- gaseous GaHCl2⁻, doublet, anion of: dichlorohydridogallium: ωB97X-D3(BJ) Ga–H distance 1.611 Å, Ga–Cl distance (center to ligand) 2.280 Å, Cl-Ga-Cl bond angle 106 degrees, bond angle ∠(Cl–Ga–H) 107 degrees
- gaseous GaH(NMe2)2⁺, doublet, cation of: bis(dimethylamido)hydridogallium: ωB97X-D3(BJ) Ga–H distance (center to ligand) 1.532 Å, length of the shortest bond between central Ga and ligand N 1.776 Å, largest Ga–N separation between centre and ligand 1.994 Å, smallest H–Ga–N bond angle 111 degrees, maximum H–Ga–N valence angle 138 degrees, N-Ga-N bond angle 111 degrees
- gaseous GaH3(PMe3): PBE0-D3(BJ) coordination bond length Ga-H, central atom to ligand 1.569 Å, coordination bond length Ga-P, central atom to ligand 2.427 Å, q_IAO of the central Ga 0.05 e, net atomic charge of the central gallium atom by Bader partitioning 1.08 e
- gaseous GaH⁺, doublet, cation of: gallium monohydride: ωB97X-D3(BJ) Ga–H distance 1.642 Å
- gaseous [GaH2Cl]2: PBE0-D3(BJ) coordination bond length Ga-H, central atom to ligand 1.536 Å, coordination bond length Ga-Cl, central atom to ligand 2.360 Å, q_IAO of the central Ga 0.54 e, net atomic charge of the central gallium atom by Bader partitioning 1.32 e, central atom–central atom distance 3.328 Å
- gaseous GaHI⁺, singlet, cation of: hydridoiodogallium: ωB97X-D3(BJ) Ga–H distance 1.521 Å, Ga–I distance 2.333 Å, bond angle ∠(H–Ga–I) 180 degrees